Calculated properties

formula	space group	case	functional	result
CsRbCl₂	No. 123	+2% biaxial strain in the (001) plane, other dimensions held	DFT (PBE)	energy relative to the unstrained cell 2.855 meV/atom; mean in-plane stress, positive in tension 0.743 GPa
ZnSeO₃	No. 61	+2.25% uniaxial strain along [100]	DFT (PBEsol)	energy relative to the unstrained cell 1.225 meV/atom; uniaxial stress, positive in tension 1.481 GPa; hole mass (harmonic mean over directions) 3.056 m_e
WMo₃S₅Se₃	No. 8	-1.5% biaxial strain in the (100) plane	PBE+D3(BJ)	energy relative to the unstrained cell 6.877 meV/atom; mean in-plane stress, positive in tension -4.136 GPa
CdCl2-type NiCl₂	No. 166	-3% biaxial strain in the (0001) plane	PET-OMat-S+D3(BJ) (machine-learned potential)	energy relative to the unstrained cell 13.07 meV/atom; mean in-plane stress, positive in tension -3.778 GPa
In5GaP6	Pm	-1.5% uniaxial strain along [010]	DFT-LDA	energy relative to the unstrained cell 1.684 meV/atom; uniaxial stress, positive in tension -1.486 GPa
Mn2FeCo3Ni6	Pmm2	-0.8% biaxial strain in the (001) plane	MEAM (force field)	energy relative to the unstrained cell 1.130 meV/atom; mean in-plane stress, positive in tension -2.031 GPa
BaZnF₄	No. 36	+1% uniaxial strain along [100], other dimensions held	CHGNet 0.3.0 (machine-learned potential)	energy relative to the unstrained cell 0.607 meV/atom; uniaxial stress, positive in tension 1.192 GPa
C	-	sheet, -3% biaxial strain in its plane	PET-OMat-S (machine-learned potential)	energy relative to the unstrained cell 64.97 meV/atom; mean in-plane stress, positive in tension -14.25 N/m
InGaN₂	No. 115	-0.5% biaxial strain in the (001) plane	GFN1-xTB (tight binding)	energy relative to the unstrained cell 0.255 meV/atom; mean in-plane stress, positive in tension -0.566 GPa
WSSe	No. 8	-1.5% uniaxial strain along [010]	PET-OMAD-S+D3(BJ) (machine-learned potential)	energy relative to the unstrained cell 3.033 meV/atom; uniaxial stress, positive in tension -3.562 GPa
RuIr4Co3	P2	+2.25% shear strain between [001] and [010]	PET-OMat-S (machine-learned potential)	energy relative to the unstrained cell 3.531 meV/atom; shear stress 3.799 GPa
Mo₂ReS₅Se	-	sheet, -1% uniaxial strain along a shortest lattice vector	PET-MAD-S 1.6 (machine-learned potential)	energy relative to the unstrained cell 0.838 meV/atom; uniaxial stress, positive in tension -0.980 N/m
TiSi2-type RuAl₂	-	+2% uniaxial strain along [100]	AM05	energy relative to the unstrained cell 5.248 meV/atom; uniaxial stress, positive in tension 6.099 GPa
6H-SiC	P63mc	+3.6% shear strain between [11-20] and [0001]	SevenNet-l3i5 (machine-learned potential)	energy relative to the unstrained cell 4.543 meV/atom; shear stress 3.854 GPa
NbCoCu	No. 74	+0.8% biaxial strain in the (001) plane	PET-OMat-S (machine-learned potential)	energy relative to the unstrained cell 1.384 meV/atom; mean in-plane stress, positive in tension 2.056 GPa
Al₄P₂BiSb	No. 25	+2.4% uniaxial strain along [010]	DFT (PBEsol)	energy relative to the unstrained cell 3.995 meV/atom; uniaxial stress, positive in tension 2.119 GPa
rutile-type ZrO₂	-	-2.25% biaxial strain in the (001) plane	DFT (PBE)	energy relative to the unstrained cell 13.86 meV/atom; mean in-plane stress, positive in tension -7.744 GPa
Sc₃RuIr₂P₃	No. 38	-2% biaxial strain in the (010) plane	PET-OMAD-S (machine-learned potential)	energy relative to the unstrained cell 13.04 meV/atom; mean in-plane stress, positive in tension -7.281 GPa
SrBa₂F₆	No. 164	+1.12% shear strain between [0001] and [11-20]	MACE-MPA-0 (machine-learned potential)	energy relative to the unstrained cell 0.198 meV/atom; shear stress 0.289 GPa
Ca₂MgZn₃O₆	No. 146	-2% biaxial strain in the (0001) plane	SevenNet-0 (machine-learned potential)	energy relative to the unstrained cell 4.807 meV/atom; mean in-plane stress, positive in tension -2.822 GPa
La₂NiS₄	No. 139	-2% uniaxial strain along [001]	MACE-MPA-0 (machine-learned potential)	energy relative to the unstrained cell 3.671 meV/atom; uniaxial stress, positive in tension -2.566 GPa
SnGe₃S₄	No. 6	+0.5% uniaxial strain along [100]	DFT (PBEsol)	energy relative to the unstrained cell 0.062 meV/atom; uniaxial stress, positive in tension 0.218 GPa
Ag₃Au₅	No. 139	+2% biaxial strain in the (110) plane, other dimensions held	EAM (force field)	energy relative to the unstrained cell 11.57 meV/atom; mean in-plane stress, positive in tension 5.169 GPa
NaAg₄Br₅	No. 12	+2.4% biaxial strain in the (001) plane, other dimensions held	GFN1-xTB (tight binding)	energy relative to the unstrained cell 8.094 meV/atom; mean in-plane stress, positive in tension 2.036 GPa